Simulation summary

Calculations on Y2AlSi2 [Immm] with GGA-PBE yield a formation enthalpy of -0.7 eV atom⁻¹.
With HSE, we obtain for VP2O7 [Fdd2] (remark: from a coarse k-mesh) an average altermagnetic splitting ⟨ΔE⟩ from HSE06 of 0.001 eV.